First-principles data

1. tetragonal MgAl<sub>2</sub>SiN<sub>4</sub> (I-42m): HSE computed least direct gap 4.69 eV, density 3.22 g/cm³, energy above competing phases 44 meV/atom